Simulation summary

Formula & Space group & Method & Result \\
\hline
tetragonal AlFeSb & #139 & r²SCAN+rVV10 & calculated band gap 0.00 eV \\
Mo2ReO8 & C2/m & r²SCAN+U & volume 15.2 Å³/atom \\
AgGaSiO5 & P1 & r²SCAN & volume 13.8 Å³/atom \\
CoAlB & P-62m & r²SCAN & volume 9.4 Å³/atom \\